Calculated properties

With RPBE//rev-vdW-DF2, we obtain for *MoOCl3 → *MoOCl2 + *Cl on CH3*-precovered Mo(110), 7.1 CH3* nm⁻² (slab cell with a surface area of 1.12 nm²) (remark: the barrier may be too high, as the path starts above the reactants' lowest state; the saddle has no imaginary mode on a rigid slab; the layer rearranges into a higher form than its reference, and a lower one may exist; an earlier saddle may be higher) an energy of the activated complex relative to the reactant in the gas phase of 1.19 eV and a ΔΔE_TS (covered − clean, each vs. gas phase) of 4.20 eV.

With RPBE//rev-vdW-DF2, we obtain for the reaction Ir(MeCp)(chd)* → Ir(chd)* + (MeCp)* on Ir(111) precovered with 5.6 NH per nm² (1.61 nm² cell, chd: 1,3-cyclohexadiene) (remark: the layer has a lower arrangement that the search missed; the search may have missed a lower arrangement of the layer; DFT didn't follow the whole path) an energy of the activated complex relative to the reactant in the gas phase of 2.56 eV.

Calculations on Al(C2H5)3* → Al(C2H5)2* + C2H5* on the (111) face of Al3Sc, Al/Sc-terminated, with 2.5 acac nm⁻² preadsorbed (2.03 nm² cell, acac: acetylacetonate) with optB88-vdW//rev-vdW-DF2 (remark: the same calculation in rev-vdW-DF2 missed its lab check on clean surfaces' barriers; the layer rearranges into a higher form than its reference, and a lower one may exist; any barrier to entering the layer is left out) yield an energy of the activated complex relative to the reactant in the gas phase of -0.80 eV.

With RPBE//rev-vdW-DF2, we obtain for the reaction CH3F* → CH3* + F* on Pt(111) an energy of the activated complex relative to the reactant in the gas phase of 2.18 eV.